Q: What does rev-vdW-DF2 give for the reaction Rh(C2H4)2(Cp)* → Rh(C2H4)2* + (Cp)* on Rh(211) precovered with 7.3 CO per nm² (periodic surface cell of 1.78 square nanometres) (remark: this method missed its lab check on clean surfaces' barriers; only an estimate, as no saddle converged; the top lies below the separated reactants or products)?
A: The energy of the transition state relative to the gas-phase reactant is -1.65 eV.

Task: estimate the harmonic transition-state theory on r²SCAN+rVV10//rev-vdW-DF2 result for the elementary step Si2H6(ads) → SiH3SiH2(ads) + H(ads) on PF3-precovered (2.9 nm⁻²) δ-Ni2Si(100) with Ni termination, indexed in the b < a < c setting (periodic surface cell of 1.05 square nanometres) (remark: the same calculation in rev-vdW-DF2 missed its lab check on clean surfaces' barriers; the layer rearranges into a higher form than its reference, and a lower one may exist).
Answer: log10 of the backward rate constant in s⁻¹ (300 °C, per site at unit coverages) 11.3 and log10 of the reaction probability per collision from the gas (300 °C, if the layer doesn't block it) 0.0

Task: estimate the HSE06 result for a Ge dangling bond with three Ge back-bonds in the near-interface region of Ge(001) covered by SiO2 (1.0 Å deep in Ge, measured from interface 2) (remark: one site in one model; this method failed its lab check on Si and SiC).
Answer: effective correlation energy U (charge 0) 0.38 eV

Task: estimate the r2SCAN result for an O atom (bonded to 1 In, 1 Ga and 2 Zn; 2.76 Å from the defect) at an O vacancy holding one H (charge -1; as H on metal; the missing O was bonded to 2 In and 1 Ga; nearest metals Ga at 2.0 Å, In at 2.4 Å, In at 2.4 Å, Zn at 3.1 Å and Ga at 3.1 Å) in a-InGaZnO (In:Ga:Zn = 2:1:3) (remark: such values missed their lab check; a learned potential made the glass; it may ionize in a larger cell; metals trap two of the electrons, and in HSE06 such forms are almost never as stable as charge +1; includes a lasting rearrangement of the glass; the sign means little, as η is near 1).
Answer: quadrupole coupling C_Q of ¹⁷O -3.89 MHz and field-gradient asymmetry η 0.96

Task: estimate the r²SCAN+rVV10 result for the band of the twist of CH2 bonded to C and N (mixed with the rock of CH3 bonded to C; the lower in wavenumber of 2 such; one mode per cell) at the reacting site before the step (O)2Hf(NEtMe)2* + H2O → (O)2Hf(NEtMe)(OH)* + HNEtMe (earlier: Hf(NEtMe)4 binds at O-H and loses NEtMe as HNEtMe, then the grafted group loses NEtMe as HNEtMe to another O-H) on a-SiO2 surface at a coverage of 4.1 OH/nm² (slab model with a cell area of 1.5 nm²) (remark: such values missed their lab check in r2SCAN+rVV10; one small patch, and a learned potential made the glass).
Answer: harmonic wavenumber 1286 cm-1

Task: estimate the LAK ΔSCF on r²SCAN geometries result for an In atom (neighbours O at 2.01, 2.12, 2.12, 2.27 and 2.31 Å; nearest metal Zn at 3.01 Å; 2.61 Å from the defect) at an O vacancy (charge +2; the missing O was bonded to 3 In and 1 Ga; nearest metals Ga at 2.3 Å, In at 2.6 Å, In at 2.6 Å, In at 2.6 Å and Zn at 2.7 Å) in a-InGaZnO (In:Ga:Zn = 4:1:1) (remark: not checked against measurements; a learned potential made the glass; without the cell's charged background, about 0.2 eV higher per unit of positive charge).
Answer: core-level In 3d binding-energy shift (relative to its element's mean in the defect-free film) 0.67 eV

Task: estimate the DD-PBE0 on HSE06 geometries result for a Mg–Cu defect pair (Mg_Al–Cu_i) in α-alumina [#167] (charge +1, spin 1/2, about C1 symmetry, nucleus: O with 3 Al at 1.86 to 2.04 Å, 1 Cu at 1.95 Å and 1 Mg at 2.08 Å, 1.95 Å from the atom with the most spin).
Answer: isotropic ¹⁷O hyperfine coupling a -32.8 MHz, axial ¹⁷O hyperfine coupling b (A∥ = a + 2b) -12.6 MHz, quadrupole coupling eQVzz/h of ¹⁷O -1.66 MHz and net spin on the atom (in its Voronoi cell) 0.063 electrons

Task: estimate the TASK result for H interstitial near the interfaces of ZrO2 on SiO2 on Si(001) (1.4 Å from the second SiO2/ZrO2 interface, numbered 3, into amorphous ZrO2, charge +1 bonded to 1 O, charge -1 bonded to 2 Zr) (remark: one site in one model; one charge is only metastable; the H stays a proton, with its electrons on the stack's own atoms; not converged with the cell's size; the same calculation in HSE06 missed its lab check).
Answer: transition level above valence band of Si (0/-1) -0.56 eV

Task: estimate the DLPNO-CCSD(T)/CBS//B3LYP-D4 plus ωB97M-V/SMD solvation result for the breaking of the Si-N bond by F⁻(aq) in silicon nitride modeled as the cluster SiF3-N(SiH3)2 (1 additional explicit water molecule(s), etchant 1 mol/L, associative pathway) (remark: this method missed its lab check; in ωB97M-V/SMD it lies below a neighboring minimum, so is no barrier from that side; with so few waters the separated reactants lie too high, so the etchant seems too reactive).
Answer: Gibbs energy of the first transition state relative to the separated reactants (Si-F forms, 25 °C) 32.6 kJ/mol

Task: estimate the result of a mean-field microkinetic model on RPBE//rev-vdW-DF2 (worse than guessing on published processes) for thermal ALD of Ru on Ru(10-15) from Ru(cymene)(chd), then HCOOH (doses: 10 Pa for 2 s then 100 Pa for 10 s, with 5 s purges, chd: 1,3-cyclohexadiene, cymene: p-cymene) (remark: this model missed its lab check; every site acts as a step edge in the model; the precursor already loosens a ligand as it lands; the model has no sink for the precursor's carbon, so any that stays limits growth; unlimited, CVD-like growth from an endless supply of gas; not yet steady).
Answer: net Ru growth per cycle (200 °C) 7.0 atoms/nm²

Q: What does one-shot HSE06 on r²SCAN+rVV10 orbitals and geometries give for bulk α (corundum, R-3c) Ga2O3 (remark: not checked against measurements)?
A: The energy relative to the bulk β (C2/m) phase is 72.4 meV per cation.

Task: estimate the HSE06 result for H interstitial near the interfaces of HfO2 on SiO2 on Si(001) (1.3 Å from the second SiO2/HfO2 interface, numbered 3, into amorphous HfO2, charge +1 bonded to 1 O, charge -1 bonded to 2 Hf) (remark: one site in one model).
Answer: net spin moment (charge state -1) 0.00 μB, length of the H atom's shortest bond, to Hf (charge state -1) 1.959 Å and intrinsic atomic orbital (IAO) charge of the H atom (charge state -1) -0.29 e

Q: What does r²SCAN ΔSCF on HSE06 geometries give for an O atom (bonded to 1 H at 0.97 Å and 2 Al at 1.81 to 1.89 Å; bonded to the added H; 3.1 Å into the amorphous Al2O3 from the interface at the Ga face (0001) of GaN) at an O vacancy with added H (charge +3; 2.7 Å into the amorphous Al2O3 from the interface at the Ga face (0001) of GaN) in a stack of Al2O3 on GaN(0001) (remark: atoms' shifts narrowly missed their lab check; one small model of the interface; the glass has partly ordered; includes a wider rearrangement of the stack; atoms move off their sites; the passivant doesn't stay bonded at the defect)?
A: The core-level O 1s binding-energy shift (relative to the same atom without the defect) is 3.90 eV.

Task: estimate the r²SCAN ΔSCF on HSE06 geometries result for an O atom (bonded to 3 In at 2.06 to 2.19 Å and 1 Zn at 2.13 Å; 3.3 Å from the defect's centre; 5.1 Å into the amorphous InGaZnO4 from the interface) at an O vacancy with added N (charge -1; 2.5 Å into the amorphous InGaZnO4 from the interface) in a stack of amorphous Al2O3 on amorphous InGaZnO4 (remark: atoms' shifts narrowly missed their lab check; one small model of the interface; includes a wider rearrangement of the stack).
Answer: core-level O 1s binding-energy shift (relative to the mean line inside the amorphous InGaZnO4 without the defect) -0.18 eV

Q: What does PBEsol give for polar orthorhombic (Pca21) Hf0.5Zr0.5O2 with Sr on 3.12% of the cation sites and compensating vacancies on 1.56% of the O sites (Zr16Hf15SrO63 SQS (one configuration), (111) film strained biaxially by +1%, collective polarization reversal, anions crossing the cation planes, Pbcm-mediated) (remark: the same calculation in r2SCAN+rVV10 missed its lab check; real films switch at far lower fields)?
A: The intrinsic coercive field from the path's steepest slope (forward) is 18.4 MV/cm and the intrinsic coercive field from the path's steepest slope (backward) is 16.8 MV/cm.

Task: estimate the r2SCAN result for a B–C defect pair (B_Si–C_Si) in beta-silicon nitride [#176] (overall spin moment 2 μB when the defect charge is +1, 1 μB when it is 0, metastable arrangement when it is 0) (remark: this method missed its lab check).
Answer: transition level above valence band (+1/0) 0.31 eV and transition level below conduction band (+1/0) 4.68 eV

Task: estimate the HSE06 ΔSCF on r²SCAN+rVV10 geometries result for a surface O atom (bonded to H and In, and to Hf of the adsorbate; 0.2 Å above the adsorbate-free surface's top heavy atom) beside the adsorbed product of the step O-HfCl3* + H2O → O-HfCl2(OH)* + HCl (earlier: HfCl4 binds at O-H and loses Cl as HCl) on amorphous InGaZnO4 with 6.9 OH per nm² (coverage 0.86 per nm²) (remark: its lab check passed, but had no case like this; one small patch, and a learned potential made the glass; the surface is metastable, as it has a lower form; the product may have lower forms).
Answer: core-level O 1s binding energy (from the vacuum level of the adsorbate-free surface, calibrated to one measured line) 536.51 eV and core-level O 1s binding-energy shift (relative to the substrate's own line) 1.98 eV

Q: What does r²SCAN on HSE06 geometries give for Ni incorporated on the Si sublattice (Ni_Si) in sinoite (disilicon dinitride oxide) (charge 0, spin 2, about C1 symmetry, nucleus: O with 1 Si at 1.60 Å and 1 Ni at 1.77 Å, 1.77 Å from the atom with the most spin) (remark: in a test radical the isotropic part was over 25% off the all-electron value)?
A: The isotropic ¹⁷O hyperfine coupling a is -21.9 MHz and the axial ¹⁷O hyperfine coupling b (A∥ = a + 2b) is -4.29 MHz.

Q: What does r²SCAN+rVV10 give for an interface-adjacent O vacancy for o-Hf0.5Zr0.5O2(100) on a-Al2O3 (1.3 Å into the amorphous Al2O3 from interface 1, total charge 0, reaction: the O vacancy + H2 → 2 H on its cations) (remark: one path at one site in one model; the H2 is bound to the site; not checked against measurements)?
A: The energy of the transition state relative to the neutral site alone and H2 in the gas is 1.43 eV and the energy of the final state relative to the neutral site alone and H2 in the gas is -0.73 eV.

Q: What does r2SCAN give for GaP (F-43m) with Cd on 6.25% of the Ga sites (1.5×10²¹ cm⁻³) (periodic array of neutral dopants, at the undoped r2SCAN lattice, no spin-orbit coupling) (remark: not checked against measurements)?
A: The dopant scattering potential for holes (rms matrix element times cell volume, between states 0.81 Å⁻¹ apart and 0.29 eV from the band edge) is 94 eV Å³.

Q: What does r²SCAN+rVV10 give for one NH3 molecule in Si-rich hydrogenated amorphous silicon nitride (a-SiN:H, 13 at.% H, Si52N56H16 supercell) (at rest in the deepest energy well of a single cell, centered 1.14 Å from the closest atom of the undisturbed matrix, with a closest contact of 1.72 Å between H and N) (remark: the glass is a bond-switching model; bonds of the glass change; for the intact gas, which may also react with the glass)?
A: The harmonic wavenumber of the guest with the glass held still (highest mode) is 3380 cm-1, the harmonic wavenumber of the guest with the glass held still (2nd highest mode) is 3230 cm-1, the harmonic wavenumber of the guest with the glass held still (3rd highest mode) is 2530 cm-1, the harmonic wavenumber of the guest with the glass held still (4th highest mode) is 1570 cm-1, the harmonic wavenumber of the guest with the glass held still (5th highest mode) is 1530 cm-1 and the harmonic wavenumber of the guest with the glass held still (6th highest mode) is 1400 cm-1.

Task: estimate the r²SCAN+rVV10//rev-vdW-DF2 result for the reaction AlCl3* → AlCl2* + Cl* on Al-terminated θ-CuAl2(001) precovered with 2.2 hfac per nm² (1.83 nm² cell, hfac: hexafluoroacetylacetonate) (remark: the same calculation in rev-vdW-DF2 missed its lab check on clean surfaces' barriers; the surface itself rearranges; counts from the reactant's rearranged layer; the search may have missed a lower arrangement of the layer).
Answer: energy of the transition state relative to the gas-phase reactant -0.91 eV

Q: What does HSE06-D3(BJ)//r²SCAN+rVV10 give for the ligand transfer F* + B(CH3)3 → CH3* + BF(CH3)2, which hands CH3 to a top Al atom (originally bonded to 4 F and 2 O) on amorphous AlOF (a-AlOF) (in-plane supercell area: 1.39 nm2) (remark: r2SCAN+rVV10 missed its lab check on barriers; one site of one small amorphous model; the starting site has a lower form)?
A: The activation barrier (from the adsorbed state) is 1.49 eV, the transition-state energy (relative to the separated reactants) is 1.04 eV and the reverse barrier (from the adsorbed products) is 0.10 eV.

Q: What does r²SCAN+rVV10//rev-vdW-DF2 give for WO(C2H5)F3* + H* → WOF3* + C2H6* on W(110) (remark: this method puts whole depositions too far uphill)?
A: The reaction energy (each species adsorbed separately) is 0.06 eV.